Crystal, Space group, Functional, Interband ε2 (0.5 eV), Interband ε2 (0.75 eV), Interband ε2 (1 eV), Interband ε2 (1.25 eV), Interband ε2 (1.5 eV), Interband ε2 (2 eV)
BaY4S6, Cmcm, r2SCAN, 5.9, 3.9, 6.7, 4.8, 4.3, 2.2